First-principles data

r²SCAN with HSE06 band edges predicts that the Nb_Al defect in ordered In₀.₂₅Al₀.₇₅As (P4̄3m, #215) (an ordered alloy) has a ZPL position for electron capture by a center of charge +1 of 1.34 eV, a Franck–Condon shift for electron capture at charge +1 of 0.11 eV and a spectral width of the emission at T = 300 K (e⁻ capture, initial q = +1) of 0.18 eV.

DD-RSH-CAM gives the Ba_Y defect in Al₃YN₄ (Cm, #8) (an ordered alloy) (remark: this method missed its lab check on levels) a ZPL position for electron capture by a center of charge 0 of 2.35 eV, a Franck–Condon shift for electron capture at charge 0 of 0.81 eV, a mean phonon energy ħω for electron capture at q = 0 of 62 meV, a lower bound to the Huang-Rhys S factor for electron capture at a centre in charge state 0 of 13.1, a classical energy barrier to non-radiative electron capture by the defect in charge state 0 of 0.74 eV and a peak emission energy E_em for electron capture at charge 0 (if radiative) of 1.54 eV.

hybrid DFT (HSE06) gives the Bi_Se defect in 2H-molybdenum(IV) selenide (remark: not checked against measurements) a ZPL position for electron capture by a center of charge 0 of 1.19 eV, a Franck–Condon shift for electron capture at charge 0 of 0.09 eV, a mean phonon energy ħω for electron capture at q = 0 of 23 meV, a lower bound to the Huang-Rhys S factor for electron capture at a centre in charge state 0 of 3.7, a classical energy barrier to non-radiative electron capture by the defect in charge state 0 of 3.55 eV and a peak emission energy E_em for electron capture at charge 0 (if radiative) of 1.11 eV.

r²SCAN+rVV10 with HSE06 band edges gives the Pᵢ defect in rhombohedral bismuth(III) telluride (remark: a lower state may be missing; this method missed its lab check on levels) a ZPL position for hole capture by a center of charge -1 of 0.43 eV, a relaxation energy E_rel (hole capture, initial charge -1) of 0.10 eV and a PL FWHM (300 K, hole capture, initial charge -1) of 0.17 eV.

DD-RSH-CAM predicts that Nb on Al's site in Al8SbAs7 (F-43m) (an ordered alloy, on the 16e site with 4 As neighbours at a mean 2.48 Å) has a ZPL position for electron capture by a center of charge +1 of 1.43 eV, a Franck–Condon shift for electron capture at charge +1 of 0.14 eV, a mean phonon energy ħω for electron capture at q = +1 of 37 meV, a lower bound to the Huang-Rhys S factor for electron capture at a centre in charge state +1 of 3.9, a classical energy barrier to non-radiative electron capture by the defect in charge state +1 of 2.89 eV and a peak emission energy E_em for electron capture at charge +1 (if radiative) of 1.29 eV.

hybrid DFT (HSE06) predicts that the Ruᵢ defect in ordered GeSe₀.₂₅S₀.₇₅ (P1̄, #2) (an ordered alloy) (remark: a lower state may be missing; a charge may not be stable; this method missed its lab check on levels) has a ZPL position for hole capture by a center of charge 0 of 0.86 eV.

r²SCAN+rVV10 with HSE06 band edges gives the P_Se defect in ordered Mg₀.₅Zn₀.₅Se (P4̄m2, #115) (an ordered alloy) (remark: this method missed its lab check on levels) a ZPL position for electron capture by a center of charge 0 of 1.88 eV, a Franck–Condon shift for electron capture at charge 0 of 0.39 eV, a mean phonon energy ħω for electron capture at q = 0 of 33 meV, a lower bound to the Huang-Rhys S factor for electron capture at a centre in charge state 0 of 11.7, a classical energy barrier to non-radiative electron capture by the defect in charge state 0 of 1.43 eV and a spectral width of the emission at T = 300 K (e⁻ capture, initial q = 0) of 0.36 eV.

r²SCAN with HSE06 band edges gives interstitial Pt in zinc-blende AlP (F-43m) (remark: a lower state may be missing) a ZPL position for electron capture by a center of charge +1 of 1.65 eV, a Franck–Condon shift for electron capture at charge +1 of 0.30 eV, a mean phonon energy ħω for electron capture at q = +1 of 41 meV, a lower bound to the Huang-Rhys S factor for electron capture at a centre in charge state +1 of 7.4, a classical energy barrier to non-radiative electron capture by the defect in charge state +1 of 1.49 eV and a spectral width of the emission at T = 300 K (e⁻ capture, initial q = +1) of 0.32 eV.